ωB97M-V/SMD//B3LYP-D4 gives the aqueous cleavage of the Si-N bond of Si(CH3)3-NHSiH3 (a cluster model of SiCN) by OH⁻ (3 further explicit waters, etchant at 1 mol/L, associative path) (remark: this method missed its lab check; ωB97M-V's Si-N barriers are far below those from measured etch rates) a contribution of the gas-phase electronic energy to Δ‡G at T = 25 °C of -23.1 kJ/mol, a continuum solvation contribution to the Gibbs energy of activation at 25 °C of 47.6 kJ/mol, a zero-point energy contribution to the Gibbs free energy of activation at 25 °C of 8.0 kJ/mol, a ΔH‡_thermal (25 °C, excl. ZPE) of -4.4 kJ/mol and a −TΔS contribution to ΔG‡ at 25 °C of 64.5 kJ/mol. optB86b-vdW on r2SCAN geometries gives diffusion of interstitial Al in tungsten mononitride [Pm-3m, no. 221] (remark: not checked against measurements; a structure wasn't relaxed in its final electronic state) an activation energy for migration in three dimensions of 7.25 eV and a formation energy of the highest transition state for Al migration, referenced to bulk Al of 5.60 eV. DD-RSH-CAM gives an O interstitial defect in cubic diamond (carbon) a nearest-neighbour O–C distance, charge state 0 of 1.25 angstrom. r2SCAN+rVV10 predicts that Cr(CO)6 adsorbed on clean Si(100)-(2×2), primitive cell, buckled dimers (adsorbed without dissociation, 0.85/nm²) has a d_min(C_ads-Si_surf) of 1.96 angstrom, a d_min(O_ads-Si_surf) of 1.83 angstrom, a largest change in C–O bond distance upon adsorption of 0.166 angstrom and a largest change in Cr–C bond distance upon adsorption of 0.120 angstrom. HSE06 on r2SCAN geometries gives an O atom (bonded to 1 In and 3 Ga; to 3 Ga without the defect; 2.45 Å from the defect) at an O vacancy holding one H (charge -1; as H on metal; the missing O was bonded to 2 In and 1 Ga; nearest metals Ga at 1.8 Å, In at 1.8 Å, In at 2.0 Å, Ga at 3.2 Å and Ga at 3.2 Å) in amorphous In-Ga-Zn oxide (In:Ga:Zn = 1:3:2) (remark: such values missed their lab check; a learned potential made the glass; it may ionize in a larger cell; metals trap two of the electrons, and in HSE06 such forms are almost never as stable as charge +1) a ¹⁷O quadrupole coupling constant (C_Q) of 3.67 MHz. transition-state theory on HSE06-D3(BJ)//r2SCAN+rVV10 predicts that the reaction BH* → B* + H* (decomposition of an adsorbed fragment; the group's H moves to a surface Ge atom that is bonded to its site) bridging neighbouring atoms of two dimers in one row (Ge and Ge) on otherwise clean germanium (001)-(2×1) surface (2.56 nm² supercell) (remark: r2SCAN+rVV10 missed its lab check on barriers; a higher saddle may lie on the way; other bonds change too; the surface rearranged as it relaxed) has a log10 of k in 1/s for the activated step at a temperature of 300 °C of -4.1, a log10 of k in 1/s for the activated step at a temperature of 400 °C of -1.5 and a log10 of k in 1/s for the activated step at a temperature of 500 °C of 0.5. HSE06 predicts that a complex of a vacant Ga site and an O-on-N substitution in wurtzite gallium nitride (charge +1, spin 3/2, about Cs symmetry, nucleus: N with 4 Ga at 1.94 to 1.96 Å, 2.98 Å from the atom with the most spin, mean of 2 alike) (remark: a state with opposed spins is lower; the ground state is unsure) has a PAW-sphere p spin population of the atom of 0.032 electrons. DD-r2SCAN gives a complex of a vacant O site and a vacant Ga site in IGZO [P2/m, no. 10] (no cation disorder, O site with first shell of 2 Ga + 2 Zn at mean distance 1.99 Å, net spin moment 1 μB in charge state 0 and 0 μB in charge state -1) (remark: such values missed their lab check) a spectral width of the emission at T = 0 K (e⁻ capture, initial q = 0) of 0.51 eV and a FWHM at 0 K of the luminescence from hole capture by a centre of charge -1 of 0.39 eV. r2SCAN predicts that F at a vacancy trap site in tantalum [Im-3m, no. 229] (remark: not checked against measurements) has a log10 of the vacancy-to-host-atom ratio at which half of the fluorine is trapped at 100 °C of -25.7, a log10 of the vacancy-to-host-atom ratio at which half of the fluorine is trapped at 400 °C of -14.4 and a log10 of the vacancy-to-host-atom ratio at which half of the fluorine is trapped at 800 °C of -9.2. RPBE//rev-vdW-DF2 gives AlB2-type HfB2 [P6/mmm] (remark: not checked against measurements) a free energy of formation at 200 °C from harmonic phonons of -0.969 eV atom⁻¹, a free energy of formation at 300 °C from harmonic phonons of -0.965 eV atom⁻¹ and a free energy of formation at 400 °C from harmonic phonons of -0.961 eV atom⁻¹. ωB97X-D3(BJ) gives gaseous SeHCl⁻ (doublet, anion of: chlorohydridoselenium) a ZPE correction of 0.190 eV. HSE06 gives an O vacancy near the interface of a HfO2 and SiO2 bilayer on Si(001), HfO2 outermost (1.1 Å into the amorphous SiO2 from interface 1, the upper (001) face of Si against SiO2, total charge 0, reaction: Si-Si + HF → Si-F + H-Si) (remark: one path at one site in one model; may include a change elsewhere in the stack; not checked against measurements) a relative energy of the initial state (zero: separated neutral site and HF gas molecule) of -0.16 eV, an apparent activation energy relative to the separated neutral site and gas-phase HF of 0.75 eV and an energy of the final state with respect to the neutral site plus free HF of -2.78 eV. scalar-relativistic ωB97M-V predicts that an isolated system of two neutral palladium atoms (lowest potential curve found, separated-atom asymptote set to zero) (remark: not checked against measurements) has an E_int at R = 0.8 Å of 572.3 eV, an E_int at R = 0.9 Å of 342.9 eV, an E_int at R = 1 Å of 213.6 eV, an E_int at R = 1.1 Å of 137.3 eV, an E_int at R = 1.2 Å of 88.69 eV and an E_int at R = 1.3 Å of 57.41 eV. RPBE on rescaled r2SCAN geometries predicts that a free-standing 1.22 nm diameter [111] nanowire of Ir [Fm-3m] (55 atoms per repeat) has a N(EF) of 1.27 states/(eV atom). r2SCAN ΔSCF on r2SCAN+rVV10 geometries gives a Cl atom (in Cl3Si; bonded to Si; one of 3 alike) of the adsorbed product of the step O-H* + Si(nPr)Cl3 → O-SiCl3* + C3H8 on amorphous SiO2 surface with OH at an areal density of 4.1 nm⁻² (adsorption density 0.69 nm⁻²) (remark: not checked against measurements; one small patch, and a learned potential made the glass; the surface is metastable, as it has a lower form; the product may have lower forms) a core-level Cl 2p3/2 binding-energy shift (relative to Cl bonded to Si in gaseous Si(nPr)Cl3) of 0.09 eV, an initial-state part of the Cl 2p3/2 shift (relative to Cl bonded to Si in gaseous Si(nPr)Cl3) of 0.54 eV and a final-state (screening) part of the Cl 2p3/2 shift (relative to Cl bonded to Si in gaseous Si(nPr)Cl3) of -0.45 eV. r2SCAN-D4//ωB97X-D3(BJ) gives the gas-phase DI process e⁻ + RuH(PF3)4 → 2e⁻ + RuH(PF3)3⁺ + PF3 (remark: not checked against measurements) a thermochemical threshold at 0 K of 9.14 eV. r2SCAN-D4//ωB97X-D3(BJ) gives the entrance-channel complex of the gas-phase MoBr4 + NH3 → MoH(NH2)Br4 oxidative addition (spin multiplicity 3) (remark: not checked against measurements) a relative enthalpy at 298 K (vs. separated reactants) of -96.1 kJ/mol. r2SCAN predicts that a vacant Al site in purple plague [Fm-3m, no. 225] (remark: this method missed its lab check on diffusion in compounds) has an effective E_f of the defect in stoichiometric material at 300 °C of 1.56 eV. r2SCAN-D4//ωB97X-D3(BJ) predicts that the gas-phase dissociation V(O)Me → VO + CH3 (remark: not checked against measurements) has an energy required to break the bond at T = 0 K of 2.19 eV. r2SCAN on r2SCAN+rVV10 geometries predicts that an O atom (in CO; bonded to C; one of 2 alike) of reacted dicobalt hexacarbonyl tert-butylacetylene (split into C10H9Co2O4 (on Al and Ru), 2 × CO (on Ru) and H (on Ru)) on bare RuAl(110) surface (adsorption density 1.00 nm⁻²) (remark: other products may be lower) has a Bader charge on O in the ground state of -1.16 e, a QTAIM charge of O in the presence of the core hole, including the hole's charge of -0.73 e and a number of electrons gained by the adsorbate on core-hole formation from Bader analysis, which overestimates the charge transfer of 1.02. r2SCAN+rVV10 predicts that a free-standing (010) film of 6 cation layers cut from polar orthorhombic (Pca21) HfO2 (polar axis c, at +3% biaxial strain, bare) (remark: not checked against measurements; it may have no barrier to the lower form; only metastable) has a γ_surf (mean of both faces, relative to the equally strained crystal) of 2.15 J/m2, an energy relative to the unstrained bulk monoclinic (P21/c) phase of 743.6 meV per cation, a ΔE above the lowest-energy configuration found for the same film of 55 meV per cation and a magnitude of the vacuum potential step across the slab of 0.00 eV. HSE06 predicts that a peroxide defect formed by hole self-trapping (charge state +2) in amorphous In-Ga-Zn-O (In:Ga:Zn = 1:1:2) (within a few Å of an O site at the valence band maximum, originally coordinated to four Zn atoms at 1.93, 1.97, 1.98 and 2.04 Å) (remark: a learned potential made the glass; not checked against measurements, and a related check on crystals missed; a single hole may be bound too weakly; one site in one model) has an effective correlation energy U of -1.08 eV. PBE0-D3(BJ)//ωB97X-D3(BJ) gives gaseous AlH2Cl (name: chlorodihydridoaluminium) (remark: not checked against measurements) a VEA of 0.23 eV, an adiabatic electron affinity EA_ad of 0.72 eV and an anion VDE of 1.57 eV. HSE06 on r2SCAN+rVV10 geometries gives antipolar o-ZrO2 (Pbca) with 6.25% Sc cation substitution compensated by 1.56% vacancies on the O sublattice (in-plane lattice fixed to the polar phase's (001) plane at +2% biaxial strain, most stable orientation of this phase, one Zr30Sc2O63 special quasirandom structure) (remark: not checked against measurements) a HOMO offset relative to the polar Pca2_1 film, with levels aligned at the anions of -0.10 eV and a ΔE_CBM vs polar Pca21 film (anion alignment) of 0.00 eV.